Calculated properties

compound	system	method	remark	bulk modulus K (VRH) [GPa]	isotropic aggregate shear modulus, (GV + GR)/2 [GPa]
HfO₂ in the polar orthorhombic Pca2_1 structure with Mg replacing 3.12% of the cations and O vacancies on 1.56% (compensating) and 3.12% (uncompensated) of the O sites	no applied stress, one SQS realization with cell contents Hf₃₁MgO₆₁	DFT-LDA	not checked against measurements	223	108